Calculated properties

With HSE06 at r²SCAN's lattice, we obtain for a defect pair of C on the O site and Ge on the Ga site in beta-Ga2O3 (C2/m) (charge -1, at a 4-fold site of O and a 4-fold site of Ga, Cs symmetry) a C-Ge bond distance at the defect site of 1.817 Å.